First-principles data

Formula, Space group, System, Functional, Result
mitrofanovite Pt3Te4, R-3m, -, DFT (LDA), electronic density of states near the Fermi level (within about 0.2 eV) 0.330 states/eV per atom
Ti2HfMoC4, "C2/m, no. 12", +2.4% uniaxial strain along [010], DFT-r2SCAN, mean atomic volume 11 Å³ per atom